DFT results

kotulskite (PdTe) (space group P63/mmc) by LDA (remark: doubtful: it includes the strain energy of another functional's geometry) => formation enthalpy -0.36 eV/atom; vs measured: formation enthalpy = -39 kJ/mol (298 K)